First-principles data

According to r2SCAN meta-GGA, CsScSe$_{2}$ in P-3m1, No. 164 has a heat of formation of -1.82 eV per atom. At the DFT-LDA level, MnFePt2Ni4 in C222 (remark: doubtful: it includes the strain energy of another functional's geometry) shows a heat of formation of -0.06 eV per atom. At the SOGGA level, ZrTiClF5 in I4mm (remark: not the ground state; doubtful: it includes the strain energy of another functional's geometry) shows a heat of formation of -3.02 eV per atom. According to r2SCAN meta-GGA, YLuBiO$_{2}$ in I4mm, No. 107 has a heat of formation of -2.92 eV per atom.